Calculated properties

r2SCAN with HSE06's shift gives amorphous Zr41Hf37La22 oxide (remark: a learned potential made the glass) a calculated optical band gap (Tauc) of 5.23 eV and a refractive index at 633 nm of 2.116.

r2SCAN gives amorphous Sb5S84Se11 (remark: a learned potential made the glass) a static dielectric constant of 6.09.

r2SCAN predicts that Ta2O5-La2O3-HfO2 glass (26.1 mol% HfO2 and 22.6 mol% La2O3, balance Ta2O5) (remark: a learned potential made the glass) has a static dielectric constant of 20.2.

r2SCAN gives glassy Fe62Co21B17 (remark: a learned potential made the glass) a mass per unit volume of 7.639 g/cm³, an average coordination number of 12.3, an average bond length of 2.479 angstrom and a ΔE_form of 0.0240 eV per atom.

r2SCAN+rVV10 gives Ge36Se28Te23As13 glass (remark: a learned potential made the glass) a mass per unit volume of 4.861 g/cm³, a modulus of elasticity in tension of 23.8 GPa, an average coordination number of 2.86, an average bond length of 2.520 angstrom and a ΔE_form of -0.0380 eV per atom.

r2SCAN predicts that SiO2-Na2O-TiO2 glass (22.5 mol% TiO2 and 18.3 mol% Na2O, balance SiO2) (remark: a learned potential made the glass) has a static dielectric constant of 7.26.

r2SCAN+rVV10 predicts that Te58As34Sb8 glass (remark: a learned potential made the glass) has a mass per unit volume of 5.555 g/cm³, a modulus of elasticity in tension of 21.3 GPa, an average coordination number of 2.52, an average bond length of 2.705 angstrom and a ΔE_form of 0.0945 eV per atom.

r2SCAN+rVV10 predicts that Ti0.6Zr0.4O2 glass (remark: a learned potential made the glass) has a mass per unit volume of 4.639 g/cm³, a modulus of elasticity in tension of 132 GPa, an average cation coordination number of 6.16, an average bond length of 2.034 angstrom and a ΔE_form of -3.45 eV per atom.

r2SCAN+rVV10 predicts that amorphous Ge33Te50Se17 (remark: a learned potential made the glass) has a mass per unit volume of 5.121 g/cm³, a modulus of elasticity in tension of 21.0 GPa, an average coordination number of 2.69, an average bond length of 2.590 angstrom and a ΔE_form of -0.00920 eV per atom.

r2SCAN gives amorphous Zn65Hf30In5 oxide (remark: a learned potential made the glass) a static dielectric constant of 16.0.

r2SCAN+D3 gives Se81Si19 glass (remark: a learned potential made the glass) a calculated band gap excluding tail states of 1.92 eV.

r2SCAN with HSE06's shift gives amorphous Ti49Ta23Ge20Nb8 oxide (remark: a learned potential made the glass) a calculated optical band gap (Tauc) of 4.36 eV and a refractive index at 633 nm of 2.118.

r2SCAN+rVV10 gives Ge0.4S0.6 glass (remark: a learned potential made the glass) a mass per unit volume of 3.140 g/cm³, a modulus of elasticity in tension of 25.5 GPa, an average coordination number of 2.75, an average bond length of 2.272 angstrom and a ΔE_form of -0.247 eV per atom.

r2SCAN+rVV10 gives amorphous Zn41Ge30Sn29 oxide (remark: a learned potential made the glass) a mass per unit volume of 5.626 g/cm³, a modulus of elasticity in tension of 105 GPa, an average cation coordination number of 4.93, an average bond length of 1.970 angstrom and a ΔE_form of -1.70 eV per atom.

r2SCAN+rVV10 gives Te85Ga10S5 glass (remark: a learned potential made the glass) a mass per unit volume of 5.508 g/cm³, a modulus of elasticity in tension of 20.6 GPa, an average coordination number of 2.49, an average bond length of 2.744 angstrom and a ΔE_form of -0.0111 eV per atom.

r2SCAN+rVV10 predicts that Si0.87Mg0.13OxNy glass (N/(N+O) = 0.27) (remark: a learned potential made the glass) has a mass per unit volume of 2.632 g/cm³, a modulus of elasticity in tension of 116 GPa, an average cation coordination number of 4.08, an average bond length of 1.724 angstrom and a ΔE_form of -2.37 eV per atom.